When the nitrogen-on-oxygen substitutional defect in In2O3 (amorphous) (EF = EC, with ½N2 and ½O2 as reference states) is calculated with HISS (remark: a learned potential made the glass; not checked against measurements, and a related check on crystals missed), the standard deviation over sites of the formation energy (charge +1) is 0.46 eV and the standard deviation over sites of the formation energy (charge -1) is 0.29 eV.
When H_i defect in amorphous In-Zn oxide, cation ratio In:Zn = 5:1 (Fermi level at the conduction band edge, relative to ½H2) is calculated with HSE06 (remark: a learned potential made the glass; not checked against measurements), the standard deviation over sites of the formation energy (charge +1) is 0.26 eV and the standard deviation over sites of the formation energy (charge -1, counting only the hydride at -1) is 0.36 eV.
We ran HSE06 (relaxed in HSE06) on an O vacancy in amorphous In-Ga-Zn oxide (In:Ga:Zn = 2:1:2) (Fermi level at the conduction band minimum, against ½O2) (remark: a learned potential made the glass; not checked against measurements) and found that its standard deviation over sites of the formation energy (charge +2) is 0.65 eV.
When a substitutional chlorine impurity (Cl_O) in amorphous In-Ga-Zn-O of composition In:Ga:Zn = 1:3:2 (EF = EC, with ½Cl2 and ½O2 as reference states) is calculated with DD-PBE0 (remark: a learned potential made the glass; not checked against measurements), the standard deviation over sites of the formation energy (charge +1) is 0.30 eV.
When an O vacancy holding one H in amorphous In-Ga oxide (In:Ga = 2:1) (Fermi level at the conduction band minimum, against ½O2 and ½H2) is calculated with HISS (remark: a learned potential made the glass; not checked against measurements; some of its traps are shallow in r2SCAN, and may ionise in a larger cell), the standard deviation over sites of the formation energy (charge -1) is 0.56 eV.
When H_i in a-In-Ga-Zn-O (In:Ga:Zn = 10:1:1) (Fermi level at the conduction band edge, relative to ½H2) is calculated with DD-PBE0 (remark: a learned potential made the glass; not checked against measurements; some of its traps are shallow in r2SCAN, and may ionise in a larger cell), the standard deviation over sites of the formation energy (charge -1) is 0.53 eV.
When a substitutional nitrogen impurity (N_O) in amorphous In-Ga-Zn-O of composition In:Ga:Zn = 1:2:1 (EF = EC, with ½N2 and ½O2 as reference states) is calculated with HSE06 (remark: a learned potential made the glass; not checked against measurements, and a related check on crystals missed), the standard deviation over sites of the formation energy (charge +1) is 0.56 eV and the standard deviation over sites of the formation energy (charge -1) is 0.31 eV.
When chlorine substituting for oxygen in amorphous gallium zinc oxide with Ga:Zn = 1:5 (EF = EC, with ½Cl2 and ½O2 as reference states) is calculated with HISS (remark: a learned potential made the glass; not checked against measurements; some of its traps are shallow in r2SCAN, and may ionise in a larger cell), the standard deviation over sites of the formation energy (charge -1) is 0.63 eV.
When missing oxygen atom in amorphous In-Ga-Zn oxide with In, Ga and Zn in the atomic ratio 2:1:1 (Fermi level at the conduction band edge, relative to ½O2) is calculated with DD-PBE0 (remark: a learned potential made the glass; not checked against measurements), the standard deviation over sites of the formation energy (charge +2) is 0.71 eV.
We ran HSE06 on an O vacancy in amorphous In-Ga-Zn oxide (In:Ga:Zn = 2:1:3) (Fermi level at the conduction band minimum, against ½O2) (remark: a learned potential made the glass; not checked against measurements; some of its traps are shallow in r2SCAN, and may ionise in a larger cell) and found that its standard deviation over sites of the formation energy (charge 0) is 0.39 eV.
When missing oxygen atom in amorphous In-Ga-Zn oxide with In, Ga and Zn in the atomic ratio 3:1:1 (Fermi level at the conduction band edge, relative to ½O2) is calculated with HISS (remark: a learned potential made the glass; not checked against measurements), the standard deviation over sites of the formation energy (charge +2) is 0.75 eV.
We ran DD-PBE0 on N_O in low-density a-InGaZnO4 (4.75 g/cm³) (EF = EC, with ½N2 and ½O2 as reference states) (remark: a learned potential made the glass; not checked against measurements, and a related check on crystals missed; a single hole may be bound too weakly) and found that its standard deviation over sites of the formation energy (charge 0) is 0.24 eV.